First-principles data

simple cubic Bi in Pm-3m | optB88-vdW | density of states within about 0.2 eV of the Fermi level 0.574 states/eV per atom | mean Fermi velocity 16.42 10⁵ m/s